| compound | space group | case | method | volume [Å³ per atom] |
|---|---|---|---|---|
| Mo3Ru3Ga2 | R3m | - | PET-MAD-S 1.6 (machine-learned potential) | 14.5 |
| Sc3CoIn2 | P4/mmm | at 5 GPa | MACE-MPA-0 (machine-learned potential) | 19.0 |
| NpAsTe | P4/nmm | - | PBEsol | 23.7 |
| Sr2TeSe2 | I4/mmm | at 4 GPa | PET-MAD-S 1.6+D3(BJ) (machine-learned potential) | 27.5 |